{"compound": "BaMg₃SiN₄", "space_group": "I4₁/a", "method": "r2SCAN", "⟨q_Bader⟩(Ba) [e]": 1.37, "⟨q_Bader⟩(Mg) [e]": 1.68, "⟨q_Bader⟩(Si) [e]": 3.09, "⟨q_Bader⟩(N) [e]": -2.38}
{"compound": "MgCu2Zn", "space_group": "Fm-3m", "method": "r2SCAN", "⟨q_Bader⟩(Mg) [e]": 1.59, "⟨q_Bader⟩(Cu) [e]": -0.71, "⟨q_Bader⟩(Zn) [e]": -0.17}
{"compound": "TiAu₂Zn₆", "space_group": "C2/m", "method": "r2SCAN", "⟨q_Bader⟩(Ti) [e]": 1.43, "⟨q_Bader⟩(Au) [e]": -1.20, "⟨q_Bader⟩(Zn) [e]": 0.16}
{"compound": "K₂SnBi", "space_group": "Pbcm", "method": "r2SCAN+rVV10", "⟨q_Bader⟩(K) [e]": 0.74, "⟨q_Bader⟩(Sn) [e]": -0.37, "⟨q_Bader⟩(Bi) [e]": -1.10}
{"compound": "Pd₄Cu₄Zn", "space_group": "I4/mmm", "method": "r2SCAN", "⟨q_Bader⟩(Pd) [e]": -0.28, "⟨q_Bader⟩(Cu) [e]": 0.17, "⟨q_Bader⟩(Zn) [e]": 0.44}
{"compound": "Sc₂NbRu₅Si₂", "space_group": "P4/mbm", "method": "r2SCAN", "⟨q_Bader⟩(Sc) [e]": 1.65, "⟨q_Bader⟩(Nb) [e]": 1.22, "⟨q_Bader⟩(Ru) [e]": -1.16, "⟨q_Bader⟩(Si) [e]": 0.65}
{"compound": "Hf2ZrRh3", "space_group": "P-3m1", "method": "r2SCAN", "⟨q_Bader⟩(Hf) [e]": 1.62, "⟨q_Bader⟩(Zr) [e]": 1.55, "⟨q_Bader⟩(Rh) [e]": -1.59}
{"compound": "Zr₂RhAl₃", "space_group": "P6₃/mmc", "method": "r2SCAN", "⟨q_Bader⟩(Zr) [e]": 1.18, "⟨q_Bader⟩(Rh) [e]": -3.43, "⟨q_Bader⟩(Al) [e]": 0.35}
{"compound": "RaHgO₂", "space_group": "R3̄m", "method": "r2SCAN+rVV10", "⟨q_Bader⟩(Ra) [e]": 1.64, "⟨q_Bader⟩(Hg) [e]": 0.74, "⟨q_Bader⟩(O) [e]": -1.19}
{"compound": "EuPdGe₃", "space_group": "I4mm", "method": "r2SCAN", "⟨q_Bader⟩(Eu) [e]": 1.39, "⟨q_Bader⟩(Pd) [e]": -0.79, "⟨q_Bader⟩(Ge) [e]": -0.20}
{"compound": "AlTiO₃", "space_group": "P1", "method": "r2SCAN+U", "⟨q_Bader⟩(Al) [e]": 2.59, "⟨q_Bader⟩(Ti) [e]": 2.04, "⟨q_Bader⟩(O) [e]": -1.54}
{"compound": "Tl₂Rh₂USe₆", "space_group": "C2/m", "method": "r2SCAN+rVV10", "⟨q_Bader⟩(Tl) [e]": 0.54, "⟨q_Bader⟩(Rh) [e]": 0.31, "⟨q_Bader⟩(U) [e]": 1.91, "⟨q_Bader⟩(Se) [e]": -0.60}